At the r2SCAN meta-GGA level, a (20-23) boundary between ruthenium grains with interstitial oxygen impurities in cavities 1 and 2 shows a grain boundary expansion of 0.671 Å and a RA of 1.028 fΩ m².
According to r2SCAN meta-GGA, a (21-30) grain boundary in Ru with S for its roomy atom has a grain boundary expansion of 0.889 Å and a RA of 0.95 fΩ m².
According to r2SCAN meta-GGA, a Σ3(112) Mo grain boundary co-doped with O and C at interstitial positions 1 and 3 respectively has a grain boundary expansion of 0.929 Å and a RA of 2.642 fΩ m².
According to r2SCAN meta-GGA, the Rh Σ9(221) grain boundary with B, C and S at interstitial sites 1, 2 and 3 respectively has a grain boundary expansion of 1.34 Å and a RA of 0.819 fΩ m².
At the r2SCAN meta-GGA level, the Cu Σ19(331) GB + S (interstitial, site 3) shows a grain boundary expansion of 1.20 Å and a RA of 1.154 fΩ m².
At the r2SCAN meta-GGA level, a Σ5(310) grain boundary in Cu with its tight atom taken out, in a 2-fold cell shows a grain boundary expansion of 0.398 Å and a RA of 0.171 fΩ m².
At the r2SCAN meta-GGA level, a Σ5(310) grain boundary in Mo with C in hole 1 and C in hole 3 and C for its tight atom shows a grain boundary expansion of 1.27 Å and a RA of 2.174 fΩ m².
According to r2SCAN meta-GGA, a Σ3(112) CSL boundary in Ir hosting silicon in interstitial void no. 1 has a grain boundary expansion of 0.842 Å and a RA of 0.642 fΩ m².